DFT (r2SCAN) predicts that Ta substituting for Ca in Ba4SrCa2 in R-3m (12.5% Ta) has a lattice constant a of 6.678 Å, a lattice constant c of 28.94 Å, a mean distance from the doped site to its 8 nearest neighbours of 3.639 Å and a change in volume per atom of -4.931 %.